DFT results

compound  symmetry  system  method  result
Mg1 Si1  P2<sub>1</sub>/m  (101) facet  r²SCAN  workfunction 3.2 eV
KSnF3  Pnma  -  r²SCAN  bulk modulus 20 GPa
Ta3Ge  I-4  -  r²SCAN  heat of formation -0.3 eV per atom
Fe3 Ga2 Mn4  P-1  -  r²SCAN  heat of formation -0.1 eV per atom